DFT results

We ran PET-OMat-S (machine-learned potential) on GePd2Si (No. 4) (biaxial ε∥ = -1.2%, (001) plane) and found that its strain-induced change in total energy is 0.558 meV atom⁻¹ and its direction-averaged in-plane stress σip (positive for tension) is -0.251 GPa.

We ran DFT (LDA) on CPbSnTi (No. 156) (pressure: 1 GPa) (remark: doubtful) and found that its atomic volume is 19 A^3/atom.

When the indium aluminum antimonide InAl3Sb4 (No. 160) is calculated with DFT (LDA), the crystal density is 4.776 g/cm^3, the mean distance to the closest neighbouring atom is 2.657 Å, the cell length a is 4.379 Å and the mean Al-site bond distance (CN = 4) is 2.660 Å.

We ran DFT (r2SCAN) on C2NbSi (No. 6) (biaxial ε∥ = +3.6%, (001) plane) and found that its cell length a is 6.146 Å, its unit-cell edge length b is 3.324 Å, its unit cell dimension c is 12.24 Å, its crystal density is 4.813 g/cm^3, its mean distance to the closest neighbouring atom is 1.948 Å and its d_min(Nb–first shell) is 2.020 Å.